First-principles data

Compound	Space group	System	Functional	Cell volume per atom [Å3/atom]
InGa3Al2N6	Cm	biaxially strained by -3% in the (010) plane	PET-OMat-S (machine-learned potential)	12